Computed values

At the r2SCAN level, the (Ga_Zr + C_O) complex in monoclinic ZrO2 (charge +1, on the O site with 3 Zr at 2.05 to 2.16 Å) (remark: such values missed their lab check) shows an initial-state O 1s binding-energy shift from the perfect crystal (one atom 2.0 Å from the defect's centre, the lower in value of 2 sorts there) of 0.89 eV, an initial-state O 1s binding-energy shift from the perfect crystal (one atom 2.0 Å from the defect's centre, the higher in value of 2 sorts there) of 1.23 eV, an initial-state O 1s binding-energy shift from the perfect crystal (one atom 2.2 Å from the defect's centre) of 0.35 eV, an initial-state O 1s binding-energy shift from the perfect crystal (one atom 2.5 Å from the defect's centre) of 0.27 eV, an initial-state O 1s binding-energy shift from the perfect crystal (one atom 2.9 Å from the defect's centre) of 0.24 eV and an initial-state O 1s binding-energy shift from the perfect crystal (one atom 3.1 Å from the defect's centre, the lower in value of 2 sorts there) of 0.20 eV. According to PBEsol, the band of the rock of CH3 bonded to C (the 3rd highest in wavenumber of 3 such; 4 modes per cell) at the reacting site before the step ZnEt* → Zn* + Et* (earlier: ZnEt2 dissociates at its bond to Et) on bare Ir(111) surface (1.0 nm² cell) (remark: not checked against measurements) has an infrared intensity (per cell, field normal to the surface) of 1.8 km/mol. According to r2SCAN, W-substituted Zn2SnO4 (P4122) (6.25% Sn-site substitution, [W] = 7.7×10²⁰ cm⁻³) (periodic array of neutral dopants, at the undoped r2SCAN lattice) (remark: the same calculation in HSE06 missed its lab check; dopant states pin the Fermi level, so the carrier count is an estimate) has a change from spin-orbit coupling in the optical effective mass (undoped host with as many electrons in rigid bands) of 0.0 %. At the r2SCAN level, the (Sc_Si + Al_Si) complex in 4H-SiC [P63mc, no. 186] (in its lowest form at each charge) (remark: not checked against measurements) shows a lowest principal value of the elastic dipole (positive if it expands the crystal) (charge -1, Fermi level at the valence band top) of 15.0 eV, a middle principal value of the elastic dipole (positive if it expands the crystal) (charge -1, Fermi level at the valence band top) of 19.2 eV and a highest principal value of the elastic dipole (positive if it expands the crystal) (charge -1, Fermi level at the valence band top) of 19.9 eV. According to r2SCAN+rVV10, the etch step Cl2(g) → Cl (on a further Si) + Cl (on the site's neighbour Si), with the surface's Si-Si parted, and Si-H formed (the first reaction of Cl2 near the Si-Si back bond of (*GeH)(*Si)2SiH) on H/Si0.5Ge0.5(100)-(2×1) at a coverage of one H on each dimer atom (near the site: one Si that starts bonded to Si at 2.35, Ge at 2.38, Ge at 2.40 and Ge at 2.41 Å, 1.22 nm² cell) (remark: one random arrangement of the alloy) has a change in the cell's outward dipole (at the transition state, from the surface before the step) of -0.85 e Å and a change in the cell's outward dipole (with the products adsorbed, from the surface before the step) of -0.19 e Å. According to HISS + one-dimensional multiphonon theory with HSE06 coupling, the (N_O + Li_Zn) complex in ZnGaInO4 [P2/m, no. 10] (with its cations ordered, on the O site with 2 Ga + 2 Zn neighbours at a mean 1.99 Å, net spin 1 μB at charge +3 and 2 μB at charge +2, in a metastable form at charge +2) (remark: one charge is never the lowest (negative U); from an extrapolated curve; near or past the s-wave limit, so it only shows fast capture; such values missed their lab check badly, and real capture can be far faster) has a direct multiphonon capture cross-section at 300 K (electron capture at charge +3) of 1.7e-12 cm². According to r2SCAN on HSE06 geometries, the (Y_Al + Mg_Al) complex in AlN (charge +1, spin 1, about C1 symmetry, nucleus: Mg with 4 N at 1.96 to 2.11 Å, part of the defect, 2.1 Å from the atom with the most spin) has a quadrupole coupling eQVzz/h of ²⁵Mg of -15.2 MHz and a net spin on the atom (in its Voronoi cell) of 0.029 electrons. According to r2SCAN, an O atom (bonded to 2 Ga and 1 Zn; 2.55 Å from the defect) at interstitial H (charge -1; as H on metal; nearest metals Zn at 1.7 Å, In at 1.8 Å, Ga at 2.8 Å, Ga at 2.9 Å and Ga at 3.4 Å) in non-crystalline In–Ga–Zn oxide with [In]:[Ga]:[Zn] = 1:4:1 (remark: such values missed their lab check; a learned potential made the glass; usually not the lowest form at this charge) has a quadrupole coupling C_Q of ¹⁷O of 4.32 MHz and a field-gradient asymmetry η of 0.76. According to r2SCAN, Nb on Hf's site next to interstitial H in monoclinic HfO2 [P21/c] (net spin 0 μB at charge +2 and 1 μB at charge +1, in a metastable form at charge +1) (remark: the pair isn't bound at some charges; such energies were too low in their lab check) has a vertical emission energy if radiative (electron capture at charge +2) of 0.79 eV and a vertical photoionization energy (electron release from charge +1) of 2.47 eV. According to HSE06 ΔSCF on r2SCAN+rVV10 geometries, an F atom (bonded to Ta; one of 2 alike) of intact adsorbed TaF5 on bare, unpassivated (0001) surface of the α polymorph of Al2O3 (coverage 0.73 per nm²) (remark: its lab check passed, but had no case like this) has a core-level F 1s binding energy (from the vacuum level of the adsorbate-free surface, calibrated to one measured line) of 689.82 eV. At the RPBE//rev-vdW-DF2 level, O3 on the Rh(211) surface at a hexafluoroacetylacetonate precoverage of 1.7 nm⁻² (1.78 nm² cell, hfac: hexafluoroacetylacetonate) (remark: the same calculation in rev-vdW-DF2 missed its lab check on clean surfaces; it may split as it lands; the layer has a lower arrangement that the search missed; the search may have missed a lower arrangement of the layer) shows an adsorption energy (negative if bound) of -2.31 eV. According to r2SCAN, the 11 O atoms (those within 4 Å of the defect) at an O vacancy (charge 0; the missing O was bonded to 3 Ga; nearest metals Ga at 1.7 Å, Ga at 2.2 Å, Ga at 2.2 Å, Ga at 3.4 Å and Ga at 3.5 Å) in amorphous ternary oxide containing indium and gallium in a mole ratio of 1 to 5 (remark: not checked against measurements; a learned potential made the glass; includes a lasting rearrangement of the glass) has a mean initial-state O 1s binding-energy shift (relative to the same atoms without the defect) of 0.18 eV. At the r2SCAN level, heavily Sn-doped diamond (Fd-3m, doping concentration 5.5 × 10²¹ cm⁻³, 3.12% of C lattice sites) (periodic array of neutral dopants, at the undoped r2SCAN lattice, no spin-orbit coupling) (remark: not checked against measurements) shows a number of free carriers per dopant in the host's bands of 0.00. At the rev-vdW-DF2 level, HCOO adsorbed on Ru(10-15) precovered with 1.2 chd per nm² (1.69 nm² cell, chd: 1,3-cyclohexadiene) shows a net Bader charge on the adsorbate of -0.62 e, a work function change on adsorption of -0.06 eV and a highest harmonic wavenumber of the adsorbate of 2941 cm-1. At the r2SCAN level, the (P_Te + Ag_Cd) complex in CdTe (charge -1, C3v symmetry, atom: the defect's P, with 1 Ag and 3 Cd as neighbours) (remark: a nearby empty level may soften the modes too much) shows an on-site force constant (stiffest axis, with all other atoms held) of 8.06 eV/Å², an on-site force constant (middle axis, with all other atoms held) of 7.62 eV/Å² and an on-site force constant (softest axis, with all other atoms held) of 5.48 eV/Å². At the r2SCAN level, the 10 non-hydroxyl O atoms (those within 4 Å of the defect) at interstitial H (charge +1; as a hydroxyl; nearest metals Zn at 2.3 Å, Zn at 2.3 Å, Zn at 2.6 Å, Zn at 2.9 Å and In at 3.0 Å) in amorphous In-Zn oxide (In:Zn = 1:1) (remark: not checked against measurements; a learned potential made the glass; without the cell's charged background, about 0.2 eV higher per unit of positive charge) shows a mean initial-state O 1s binding-energy shift (relative to the same atoms without the defect) of 0.07 eV. At the r2SCAN-D4/SMD//B3LYP-D4 level, aqueous acid attack by H3O⁺ on cluster-modeled SiO2 (Si(OSiH3)F2-OSiH3) with hydrolytic Si-O bond rupture (1 further explicit water, etchant at 1 mol/L, associative path) (remark: this method missed its lab check; with so few waters the separated reactants lie too high, so the etchant seems too reactive) shows a Gibbs energy of the fourth intermediate relative to the separated reactants (adduct, 25 °C) of 90.9 kJ/mol, a Gibbs energy of the fifth intermediate relative to the separated reactants (adduct, 25 °C) of 89.9 kJ/mol, a Gibbs energy of the fourth transition state relative to the separated reactants (Si-O breaks, 25 °C) of 90.9 kJ/mol and a Gibbs energy of the product complex relative to the separated reactants (25 °C) of 63.4 kJ/mol. At the r2SCAN level, Hf_W substitutional defect in amorphous WSi2 (mean over sites) (remark: not checked against measurements; a learned potential made the glass) shows a substitution energy (against bulk Hf and bulk W) of -0.40 eV. At the r2SCAN+rVV10//rev-vdW-DF2 level, the reaction HfBr2* + H* → HfBr* + HBr* on Si-terminated HfSi(210) (axes b < c < a) (remark: the same calculation in rev-vdW-DF2 missed its lab check; the saddle is mainly another motion than the bond's breaking) shows an activation barrier from the separately adsorbed reactants of 2.92 eV. According to PBEsol, diffusion of the Ga_Al-V_Al complex in AlAs (path: the lowest for long-range travel, charge -3) (remark: a rival form or path lies close; not checked against measurements) has a migration volume (positive if pressure raises the barrier) of 0.3 Å³, a slope of the migration barrier with tensile biaxial strain in the (001) plane (minimum over orientations) of -39 meV/%, a slope of the migration barrier with tensile biaxial strain in the (001) plane (maximum over orientations) of 75 meV/%, a slope of the migration barrier with tensile strain under uniaxial stress along [110] (minimum over orientations) of -23 meV/% and a slope of the migration barrier with tensile strain under uniaxial stress along [110] (maximum over orientations) of 46 meV/%. According to r2SCAN, the recoil ejection of NH2 from the surface of H-modified TiN(100) (5.6 H nm⁻² added to the bare surface) (kick along the outward normal to the group NH2 as a whole, which has 2 N-Ti bonds to the surface and whose N lies 0.71 Å below the highest atom, 0.71 nm² cell at 0 K) has a mean length of its N-Ti bonds to the surface (before the kick) of 2.19 Å, a mean N-H bond length within the group (before the kick) of 1.02 Å, a total Bader charge of the group (before the kick) of -0.61 e, a Bader charge of the kicked N (before the kick) of -1.39 e and a mean Bader charge of the Ti bonded to it (before the kick) of 1.77 e. At the PBEsol on r2SCAN geometries level, Li on Ti's site in amorphous Ti47N33O20 (mean over sites) (remark: not checked against measurements; a learned potential made the glass; sites were chosen for an easy hop of the host's atom) shows a binding energy to a neighbouring Ti vacancy (positive if they attract) of -0.35 eV, a barrier to hop into a neighbouring Ti vacancy of 0.12 eV and an activation energy of the vacancy hop relative to Ti's own (barrier difference less binding) of -0.47 eV. According to TASK, an O vacancy with 2 N in place of 2 O beside it near the interface of amorphous HfO2 on amorphous InGa3Zn2O8 (0.7 Å into the amorphous InGa3Zn2O8 from interface 1) (remark: one site in one model; shallow levels aren't counted; involves a charge at which two N have bonded as N2 or its anion; the defect moves or rebonds away from this site; a nearby site is lower; a lower state of another sort isn't counted; includes a wider rearrangement of the stack; a more oxidized form may be more stable) has a stable charge with the Fermi level at the VBM of amorphous InGa3Zn2O8 of 6 e. According to r2SCAN on HSE06 geometries, the (V_La + N_O) complex in hexagonal La2O3 [P-3m1, no. 164] (charge -3, spin 1/2, on the O site with 6 La at a mean 2.73 Å, about C1 symmetry, nucleus: La with 6 O at 2.38 to 2.75 Å and 1 N at 2.74 Å, 2.74 Å from the atom with the most spin, mean of 2 alike) has a net spin on the atom (in its Voronoi cell) of -0.003 electrons. At the r2SCAN on r2SCAN+rVV10 geometries level, an O atom (in CH3O3Zn; bonded to C, O and Zn) of the adsorbed product of the step O-ZnMe* + O3 → O-Zn(OOOMe)* (earlier: ZnMe2 binds at O-H and loses Me as CH4) on SiO2(101) (α-cristobalite, single SiOH: 4.9 nm⁻²) (coverage 0.61 per nm²) (remark: the product may have lower forms) shows a Bader charge of O (ground state) of -0.63 e. At the r2SCAN ΔSCF on r2SCAN+rVV10 geometries level, a C atom (bonded to 3 H and C) of intact adsorbed acetic acid on pristine (101) facet of anatase TiO2 (coverage 0.86 per nm²) (remark: not checked against measurements) shows a core-level C 1s binding-energy shift (relative to C bonded to 3 H and C in gaseous AcOH) of -0.42 eV, an initial-state part of the C 1s shift (relative to C bonded to 3 H and C in gaseous AcOH) of 0.76 eV and a final-state (screening) part of the C 1s shift (relative to C bonded to 3 H and C in gaseous AcOH) of -1.18 eV. At the LAK on r2SCAN geometries level, an O atom (bonded to 1 Ga and 2 Zn; 3.03 Å from the defect) at an O vacancy holding one H (charge +1; as H on metal; the missing O was bonded to 1 In, 1 Ga and 2 Zn; nearest metals Ga at 1.8 Å, Zn at 2.2 Å, In at 2.5 Å, Zn at 2.9 Å and Ga at 3.2 Å) in non-crystalline In–Ga–Zn oxide with [In]:[Ga]:[Zn] = 1:1:2 (remark: such values missed their lab check; a learned potential made the glass) shows a quadrupole coupling C_Q of ¹⁷O of 3.94 MHz. At the LC-ωPBE-D3(BJ)/SMD//B3LYP-D4 level, the aqueous cleavage of the Hf-O bond of Hf(OH)3-OHf(OH)3 (a cluster model of HfO2) by H3PO4 (2 further explicit waters, etchant at 1 mol/L, a path on which the metal first binds the new group) (remark: this method missed its lab check; includes the metal's uptake of water; the metal may hold too few waters; forms with a further bridge, which can be much lower, were left out) shows a Gibbs energy of the fourth intermediate relative to the separated reactants (with the bond whole and a new group other than water on the metal, 25 °C) of -159.0 kJ/mol, a Gibbs energy of the fifth transition state relative to the separated reactants (Hf-O breaks, 25 °C) of -108.5 kJ/mol and a Gibbs energy of the product complex relative to the separated reactants (25 °C) of -112.9 kJ/mol. At the PBEsol level, the band of the antisymmetric C-H stretch of CH3 bonded to N (the lower in wavenumber of 2 such; 9 modes per cell) at the reacting site after the step Ge-H* + Hf(NMe2)4 → Ge-Hf(NMe2)3* + HNMe2 on Ge(111), with one H on each top Ge atom (1.2 nm² cell) (remark: the product may have lower forms) shows a harmonic wavenumber (intensity-weighted mean) of 2923 cm-1. At the rev-vdW-DF2 level, the reaction Al(MeCp)I2* → Al(MeCp)I* + I* on Al-terminated D023-ZrAl3(110) (remark: this method puts whole depositions too far uphill) shows a reaction energy (each species adsorbed separately) of -0.31 eV. According to DD-r2SCAN, the (V_Ga + Cd_Ga) complex in GaN (net spin 3 μB at charge -1 and 2 μB at charge -2) (remark: the spin is unsure; the pair isn't bound at some charges; such barriers missed their lab check, and real ones can be far lower) has a Marcus capture barrier (electron capture at charge -1) of 0.52 eV and a Marcus capture barrier (hole capture at charge -2) of 0.85 eV. At the HISS level, V_O with 2 added H near the a-La2O3/a-SiO2 interface (0.5 Å into the amorphous La2O3 from interface 1) (remark: one site in one model; its depth differs with its charge; not checked against measurements) shows a binding energy (positive if bound) relative to 2 free H atoms (charge 0 before and after) of 5.20 eV and a binding energy (positive if bound) relative to 2 free H atoms (Fermi level at the CBM of amorphous La2O3) of 5.20 eV.